DFT results

[r²SCAN] pyrochlore bismuth pyrotitanate: net magnetization = 0.00 Bohr magnetons per atom
[r2SCAN+U] GdTiSiO5 (space group P-1): formation energy from the elements = -3.43 eV/atom
[HSE06] Na2MoO4 (space group Fd-3m): theoretical band gap = 6.14 eV; vs measured: optical gap 4.57 eV (absorption edge from [F(R)hv]^2 plot, UV-Vis diffuse reflectance)
[r²SCAN] AgMg2InO4(10-10) slab (space group P-3m1): surface energy γ = 1.19 J/m²
[r2SCAN+rVV10] orthorhombic barium metasilicate: modulus of rigidity = 32 GPa, E-modulus = 82 GPa
[r²SCAN] Co19Si8B4 (space group C2): formation energy from the elements = -0.33 eV/atom
[the study of adsorption in HSE06 (starting from r2SCAN's structures)] BaAl2HfO6(001) slab (space group P-1): ΔE_F* (HSE06) = 2.40 eV
[r²SCAN] ZrIr2Zn (space group P4/mmm): average volume per atom = 15.5 Å^3/atom
[GGA-PBEsol] Tc3CO (space group P-3m1): net magnetization = 0.00 Bohr magnetons per atom
[r²SCAN] LaPt (space group P63/mmc): formation energy from the elements = -1.22 eV/atom; vs measured: LaPt (Cmcm): formation enthalpy -199 kJ/mol (298 K, high temperature calorimetry)
[r2SCAN+U+rVV10] Co2MoO4(TeO3) (space group R3): incompressibility = 42 GPa
[HSE06] Sr12Ga14O33 (space group I-4): net magnetization = 0.00 Bohr magnetons per atom